Calculated properties

We ran binary-encounter-Bethe (BEB) theory on Hartree-Fock orbitals with an ωB97M-V threshold on gaseous Ge2H4 (name: digermene) and found that its maximum total electron-impact ionization cross section is 9.43 Å².